Simulation summary

4H-SiC in P63mc, Ba on Si's site, 4H polytype, quasi-cubic (k) Si site, charge -2, no free-carrier scattering, 1e20 defects/cm³ by r2SCAN + T-matrix and Boltzmann transport (remark: this method missed its lab check on dopants that give free carriers; the defect's scattering is probably a little low) => mean phonon-defect scattering rate τ⁻¹ at a frequency of 2 THz 5.5 ns⁻¹, mean phonon-defect scattering rate τ⁻¹ at a frequency of 3 THz 800 ns⁻¹, mean phonon-defect scattering rate τ⁻¹ at a frequency of 4 THz 160 ns⁻¹, mean phonon-defect scattering rate τ⁻¹ at a frequency of 6 THz 66 ns⁻¹, mean phonon-defect scattering rate τ⁻¹ at a frequency of 8 THz 130 ns⁻¹, mean phonon-defect scattering rate τ⁻¹ at a frequency of 12 THz 130 ns⁻¹